r2SCAN+rVV10 predicts that rhombohedral K₃CeNp₃S₈ (potassium cerium neptunium sulfide) (#166) has a zz component of the K electric-field-gradient tensor in its principal axis system of -1.43 ×10²¹ V/m², an asymmetry parameter η of the K EFG tensor of 0.59, a magnitude of CQ(K) of 2.08 MHz and a highest K NQR frequency of 1.10 MHz.